Simulation summary

InScLa2 in No. 123 | DFT (r2SCAN) | ε2 at 3 eV excluding the intraband (Drude) term 10 | ε2 at 5 eV excluding the intraband (Drude) term 5.5
distrontium iridium tetroxide (Sr2IrO4) in No. 139 | DFT (r2SCAN) | ε2 at 3 eV excluding the intraband (Drude) term 1.2 | ε2 at 5 eV excluding the intraband (Drude) term 2.0
Y3NiRh in P21/m | DFT (r2SCAN) | ε2 at 0.5 eV excluding the intraband (Drude) term 58 | ε2 at 0.75 eV excluding the intraband (Drude) term 41 | ε2 at 1 eV excluding the intraband (Drude) term 34 | ε2 at 1.25 eV excluding the intraband (Drude) term 27 | ε2 at 1.5 eV excluding the intraband (Drude) term 24 | ε2 at 2 eV excluding the intraband (Drude) term 19
Au2Cu2Pt in No. 65 | DFT (r2SCAN) | ε2 at 3 eV excluding the intraband (Drude) term 11 | ε2 at 5 eV excluding the intraband (Drude) term 5.7
Al6Au3Y2 in No. 189 | DFT (r2SCAN) | ε2 at 0.5 eV excluding the intraband (Drude) term 73 | ε2 at 0.75 eV excluding the intraband (Drude) term 46 | ε2 at 1 eV excluding the intraband (Drude) term 38 | ε2 at 1.25 eV excluding the intraband (Drude) term 23 | ε2 at 1.5 eV excluding the intraband (Drude) term 20 | ε2 at 2 eV excluding the intraband (Drude) term 15
PtInGa in Pnma | DFT (r2SCAN) | ε2 at 0.5 eV excluding the intraband (Drude) term 46 | ε2 at 0.75 eV excluding the intraband (Drude) term 29 | ε2 at 1 eV excluding the intraband (Drude) term 25 | ε2 at 1.25 eV excluding the intraband (Drude) term 18 | ε2 at 1.5 eV excluding the intraband (Drude) term 10 | ε2 at 2 eV excluding the intraband (Drude) term 5.6
Pt2Sr2Ge in No. 15 | DFT (r2SCAN) | ε2 at 0.5 eV excluding the intraband (Drude) term 35 | ε2 at 0.75 eV excluding the intraband (Drude) term 28 | ε2 at 1 eV excluding the intraband (Drude) term 21 | ε2 at 1.25 eV excluding the intraband (Drude) term 17 | ε2 at 1.5 eV excluding the intraband (Drude) term 16 | ε2 at 2 eV excluding the intraband (Drude) term 15
CoFe3 in No. 67 | DFT (r2SCAN) | ε2 at 3 eV excluding the intraband (Drude) term 14 | ε2 at 5 eV excluding the intraband (Drude) term 5.5
La3Co4Sn13 in Pm-3n | DFT (r2SCAN) | ε2 at 3 eV excluding the intraband (Drude) term 23 | ε2 at 5 eV excluding the intraband (Drude) term 7.1
Ga3ZnSr2Ge4 in No. 115 | DFT (r2SCAN) | ε2 at 0.5 eV excluding the intraband (Drude) term 38 | ε2 at 0.75 eV excluding the intraband (Drude) term 22 | ε2 at 1 eV excluding the intraband (Drude) term 20 | ε2 at 1.25 eV excluding the intraband (Drude) term 16 | ε2 at 1.5 eV excluding the intraband (Drude) term 16 | ε2 at 2 eV excluding the intraband (Drude) term 20
In2AuNb in No. 123 | DFT (r2SCAN) | ε2 at 0.5 eV excluding the intraband (Drude) term 20 | ε2 at 0.75 eV excluding the intraband (Drude) term 14 | ε2 at 1 eV excluding the intraband (Drude) term 13 | ε2 at 1.25 eV excluding the intraband (Drude) term 12 | ε2 at 1.5 eV excluding the intraband (Drude) term 16 | ε2 at 2 eV excluding the intraband (Drude) term 16
InIr3B2 in No. 51 | DFT (r2SCAN) | ε2 at 0.5 eV excluding the intraband (Drude) term 43 | ε2 at 0.75 eV excluding the intraband (Drude) term 36 | ε2 at 1 eV excluding the intraband (Drude) term 27 | ε2 at 1.25 eV excluding the intraband (Drude) term 18 | ε2 at 1.5 eV excluding the intraband (Drude) term 16 | ε2 at 2 eV excluding the intraband (Drude) term 12
Rh7Y4Sb6 in No. 229 | DFT (r2SCAN) | ε2 at 3 eV excluding the intraband (Drude) term 12 | ε2 at 5 eV excluding the intraband (Drude) term 9.0
Cr4InMnS8 in No. 216 | DFT (r2SCAN) | ε2 at 0.5 eV excluding the intraband (Drude) term 2.3 | ε2 at 0.75 eV excluding the intraband (Drude) term 3.0 | ε2 at 1 eV excluding the intraband (Drude) term 4.0 | ε2 at 1.25 eV excluding the intraband (Drude) term 0.59 | ε2 at 1.5 eV excluding the intraband (Drude) term 0.65 | ε2 at 2 eV excluding the intraband (Drude) term 2.9
TiPd6Cu2 in C2/m | DFT (r2SCAN) | ε2 at 3 eV excluding the intraband (Drude) term 15 | ε2 at 5 eV excluding the intraband (Drude) term 5.9
In3RhNi2Mg3 in No. 189 | DFT (r2SCAN) | ε2 at 0.5 eV excluding the intraband (Drude) term 74 | ε2 at 0.75 eV excluding the intraband (Drude) term 55 | ε2 at 1 eV excluding the intraband (Drude) term 26 | ε2 at 1.25 eV excluding the intraband (Drude) term 25 | ε2 at 1.5 eV excluding the intraband (Drude) term 20 | ε2 at 2 eV excluding the intraband (Drude) term 14